Computed values

Crystal  Space group  Case  Functional  Remark  Result
MgSrCu2  P63/mmc  -  r2SCAN  -  density of states within about 0.2 eV of the Fermi energy 0.443 states/eV per atom
Al₄CuPtRh₂  R3̄m, rhombohedral  -  PBEsol  -  density of states within about 0.2 eV of the Fermi energy 0.272 states/eV per atom; arithmetic mean of the Voigt and Reuss shear moduli 68.59 GPa; Young's modulus (Voigt–Reuss–Hill average) 183.6 GPa; single-crystal elastic constant C11 311.6 GPa; single-crystal elastic constant C12 138.0 GPa; single-crystal elastic constant C13 118.2 GPa
Mg2Cd  C2/c  -  LDA  -  density of states within about 0.2 eV of the Fermi energy 0.322 states/eV per atom
FeV₂  P3̄m1, trigonal  at 7.5 GPa  HSE06  -  density of states within about 0.2 eV of the Fermi energy 0.253 states/eV per atom
CrB-type YGe  Cmcm, orthorhombic  sheared by +1.2% between the [010] and [100] axes  PBEsol  -  density of states within about 0.2 eV of the Fermi energy 0.492 states/eV per atom; ⟨vF⟩ 4.628 10⁵ m/s; strain energy 0.538 meV/atom; shearing stress 0.649 GPa
Ni₂ZrP₂  I4/mmm, tetragonal  +0.5% isotropic strain within the (100) plane  r2SCAN+rVV10  -  density of states within about 0.2 eV of the Fermi energy 0.344 states/eV per atom; strain energy 0.763 meV/atom; half-trace of the in-plane stress tensor (compression negative) 1.735 GPa
InGa₃AsBi₃  R3m, rhombohedral  cell parameters taken from InGa₃AsSb₃  HSE12  -  density of states within about 0.2 eV of the Fermi energy 0.054 states/eV per atom
Mg2CoZn2Hg  C2/m  -  vdW-DF3-opt2  -  density of states within about 0.2 eV of the Fermi energy 0.502 states/eV per atom
Ga₄InAsSb₄  R3m, rhombohedral  -  HSE06  -  density of states within about 0.2 eV of the Fermi energy 0.023 states/eV per atom
AlGa₂NSb₂  Imm2, orthorhombic  -  LDA  -  density of states within about 0.2 eV of the Fermi energy 0.126 states/eV per atom
Ru₄V₃Ti  P4/mmm, tetragonal  -  optB88-vdW  -  density of states within about 0.2 eV of the Fermi energy 1.353 states/eV per atom
SnWNbP  Imm2, orthorhombic  -  r2SCAN  -  density of states within about 0.2 eV of the Fermi energy 0.272 states/eV per atom; ⟨vF⟩ 4.660 10⁵ m/s; ħω_p (directional average) 3.046 eV; direction-averaged resistivity scaling figure of merit (ρ0λ) 28.19 10⁻¹⁶ Ω m²
NiRhZr₆  Pm3̄, cubic  -  r2SCAN+rVV10  -  density of states within about 0.2 eV of the Fermi energy 1.125 states/eV per atom
LaSrSi₂  Cmcm, orthorhombic  -  PBEsol  -  density of states within about 0.2 eV of the Fermi energy 0.642 states/eV per atom; arithmetic mean of the Voigt and Reuss shear moduli 39.18 GPa; Young's modulus (Voigt–Reuss–Hill average) 94.21 GPa; Poisson's ratio from the Hill-averaged bulk and shear moduli 0.202; longitudinal sound speed in the polycrystalline material 4.822 km/s; polycrystalline transverse sound velocity 2.946 km/s
AlY₃O  Pm3̄m, cubic  -  PBEsol  -  density of states within about 0.2 eV of the Fermi energy 0.553 states/eV per atom; arithmetic mean of the Voigt and Reuss shear moduli 56.15 GPa; Young's modulus (Voigt–Reuss–Hill average) 139.8 GPa; single-crystal elastic constant C11 169.7 GPa; single-crystal elastic constant C12 52.37 GPa; single-crystal elastic constant C44 54.53 GPa
Co₂RuSi₃  P4/mmm, tetragonal  -  PBEsol  -  density of states within about 0.2 eV of the Fermi energy 0.521 states/eV per atom; arithmetic mean of the Voigt and Reuss shear moduli 82.34 GPa; Young's modulus (Voigt–Reuss–Hill average) 222.7 GPa; single-crystal elastic constant C11 360.9 GPa; single-crystal elastic constant C12 222.2 GPa; single-crystal elastic constant C13 163.8 GPa
Au₃V  Pm3̄m, cubic  -  optB88-vdW  -  density of states within about 0.2 eV of the Fermi energy 0.902 states/eV per atom; ⟨vF⟩ 3.022 10⁵ m/s; degree of spin polarisation around EF 44.84 %; arithmetic mean of the Voigt and Reuss shear moduli 20.88 GPa; Young's modulus (Voigt–Reuss–Hill average) 59.59 GPa; single-crystal elastic constant C11 149.1 GPa
Y₄N₃  I4/mmm, tetragonal  -  WC  -  density of states within about 0.2 eV of the Fermi energy 0.354 states/eV per atom
PdRuSc₂  Fm3̄m, cubic  -  vdW-DF  -  density of states within about 0.2 eV of the Fermi energy 0.397 states/eV per atom; ⟨vF⟩ 4.686 10⁵ m/s
GaHgAg₂F₆  C2/m, monoclinic  -  HSE06  doubtful: it relaxed to a cell whose proportions differ from the given one's by over 8%  density of states within about 0.2 eV of the Fermi energy 0.216 states/eV per atom
erbium disilicide  I4₁/amd, tetragonal  -  HISS  doubtful: it relaxed to a cell whose proportions differ from the given one's by over 8%  density of states within about 0.2 eV of the Fermi energy 0.299 states/eV per atom; degree of spin polarisation around EF -36.51 %; maximum local spin moment 2.165 Bohr magnetons
Zn₂ScY  Fm3̄m, cubic  -  vdW-DF3-opt2  -  density of states within about 0.2 eV of the Fermi energy 1.081 states/eV per atom; ⟨vF⟩ 2.750 10⁵ m/s
HfY₂P₃  P3̄m1, trigonal  -  r2SCAN+SOC  -  density of states within about 0.2 eV of the Fermi energy 0.243 states/eV per atom
ReCrB2  Amm2  -  r2SCAN+rVV10  -  density of states within about 0.2 eV of the Fermi energy 0.564 states/eV per atom; ⟨vF⟩ 4.511 10⁵ m/s